Computed values

HfI₄ on partially silylated alpha-cristobalite SiO₂(101) with 2.4 OSiMe3 and 2.4 OH per nm², intact molecule, surface coverage 0.61 nm^-2
functional: RPBE-D3//r2SCAN+rVV10
remark: not checked against measurements; distant slab atoms move, so it may depend on the cell's size; one of several forms of this termination
adsorption energy (negative if bound): -0.56 eV

MeSH adsorbed on Si(100)-(2×1), with one Cl on each dimer atom, coverage 0.85 per nm², intact
functional: RPBE-D3//r2SCAN+rVV10
remark: not checked against measurements
adsorption energy (negative if bound): -0.22 eV

NH₃* on CH-precovered Ru(0001), 9.8 CH nm⁻², A = 1.02 nm²
functional: RPBE//rev-vdW-DF2
remark: the same calculation in rev-vdW-DF2 missed its lab check on clean surfaces
adsorption energy (negative if bound): -0.39 eV
change in adsorption energy from the clean surface (positive if weaker): 0.25 eV

MoF5 adsorbed on Mo(110)
functional: optB88-vdW//rev-vdW-DF2
remark: the same calculation in rev-vdW-DF2 missed its lab check; some starts fell apart, so it may be short-lived
adsorption energy (negative if bound): -4.08 eV
formation energy (against Mo(s), HF(g) and H2(g)): -5.11 eV

Mo(C₆H₆)₂ adsorbed on hydroxylated α-Al₂O₃(0001) with 15.3 × 10¹⁴ bridging OH per cm², intact molecule, surface coverage 0.73 nm^-2
functional: r2SCAN+rVV10
remark: not checked against measurements
adsorption energy (negative if bound): -0.85 eV

AlCl₃ on H-terminated 4H-SiC(0001̄), all top-layer C dangling bonds capped by H, intact molecule, surface coverage 1.02 nm^-2
functional: CCSD(T)-corrected RPA+rSE//r2SCAN+rVV10
remark: not checked against measurements; the cluster correction is less sure than usual; counts from the monomer, though the vapour can be largely dimers
adsorption energy (negative if bound): -0.39 eV

AlCl2I adsorbed on Al-terminated γ-TiAl(110)
functional: r2SCAN+rVV10//rev-vdW-DF2
remark: the same calculation in rev-vdW-DF2 missed its lab check; some starts fell apart, so it may be short-lived; the slab's lower magnetic state isn't used
adsorption energy (negative if bound): -2.23 eV
formation energy (against Al(s), HCl(g), HI(g) and H2(g)): -5.25 eV

SiH₃OC(CH₃)(CHC(CH₃)(O))* on Si-terminated IrSi(011) (b < a < c setting)
functional: rev-vdW-DF2
remark: this method missed its lab check; a lower, chelated state may have been missed
adsorption energy (negative if bound): -1.82 eV
formation energy (against CH4(g), H2O(g), SiH4(g) and H2(g)): 3.33 eV

HMe-amd adsorbed on Al/Rh-terminated RhAl(110), HMe-amd: N,N'-dimethylacetamidine
functional: optB88-vdW//rev-vdW-DF2
remark: the same calculation in rev-vdW-DF2 missed its lab check
adsorption energy (negative if bound): -1.43 eV
formation energy (against CH4(g), NH3(g) and H2(g)): 3.06 eV

SiCl4 adsorbed on β-Si3N4(0001) with 6.0 OH and 6.0 NH per nm², coverage 0.67 per nm², intact
functional: RPBE-D3//r2SCAN+rVV10
remark: not checked against measurements; the surface is metastable, as it has a lower form
adsorption energy (negative if bound): -0.37 eV

SiMe2(NMe2)2 adsorbed on bare AlN(10-10), coverage 1.08 per nm², intact
functional: rev-vdW-DF2//r2SCAN+rVV10
remark: not checked against measurements; at best metastable, as a reacted form is lower in r2SCAN+rVV10
adsorption energy (negative if bound): -2.32 eV

NH₃ on aminated monoclinic HfO₂(001) bearing 3.8 nm⁻² bridging NH₂ and 3.8 nm⁻² bridging OH, intact molecule, surface coverage 0.95 nm^-2
functional: rev-vdW-DF2//r2SCAN+rVV10
remark: not checked against measurements; the surface is metastable, as it has a lower form
adsorption energy (negative if bound): -0.81 eV

Al(Me-amd)(CH3)2 adsorbed on Rh(111), Me-amd: N,N'-dimethylacetamidinate
functional: rev-vdW-DF2
remark: this method missed its lab check; some starts fell apart, so it may be short-lived
adsorption energy (negative if bound): -2.50 eV
formation energy (against Al(s), CH4(g), NH3(g) and H2(g)): 2.09 eV

atomic Cl adsorbed on Al/Ni-terminated NiAl(110) precovered with 8.5 O per nm², 0.94 nm² cell
functional: RPBE//rev-vdW-DF2
remark: the same calculation in rev-vdW-DF2 missed its lab check on clean surfaces; the surface itself rearranges; the layer rearranges into a higher form than its reference, and a lower one may exist
adsorption energy (negative if bound): -2.59 eV
change in adsorption energy from the clean surface (positive if weaker): 0.18 eV

Ti(NMe2)4 adsorbed on Ge(100)-(2×1), with one Cl on each dimer atom, intact molecule, surface coverage 0.78 nm^-2
functional: r2SCAN+rVV10
remark: not checked against measurements; the gap nearly closes, so it's sensitive to the cell and method; at best metastable, as a reacted form is lower in r2SCAN+rVV10
adsorption energy (negative if bound): -0.63 eV

CH₄* on CH₃-precovered Ir(111), 7.8 CH₃ nm⁻², A = 1.03 nm²
functional: rev-vdW-DF2
remark: this method missed its lab check on clean surfaces
adsorption energy (negative if bound): -0.12 eV
change in adsorption energy from the clean surface (positive if weaker): 0.02 eV

C₆H₆(ads) on Si-terminated WSi₂(112), tetragonal phase
functional: RPBE//rev-vdW-DF2
remark: the same calculation in rev-vdW-DF2 missed its lab check
adsorption energy (negative if bound): 0.11 eV
formation energy (against CH4(g) and H2(g)): 7.11 eV

BCl₃ on fluorinated m-ZrO₂(1̄11), surface F density 18.0 × 10¹⁴ cm⁻², intact molecule, surface coverage 0.75 nm^-2
functional: HSE06-D3//r2SCAN+rVV10
remark: not checked against measurements; the surface is metastable, as it has a lower form; a bond of the surface opens
adsorption energy (negative if bound): -0.45 eV